{"compound": "CaO2", "space_group": "#15", "system": "uniaxially strained by +2% along [010]", "method": "r²SCAN+D4", "lowest optical phonon at the zone centre (negative if imaginary) [cm⁻¹]": 173.1, "mean electronic relative permittivity": 3.205, "long-wavelength refractive index (mean over directions)": 1.790, "lab value": "unstrained CaO2 (tetragonal, I4/mmm): refractive index 1.895 (at 589 nm)"}
{"compound": "LiRuF6", "space_group": "P312", "method": "SevenNet-0 (machine-learned potential)", "lowest optical phonon at the zone centre (negative if imaginary) [cm⁻¹]": 90.08}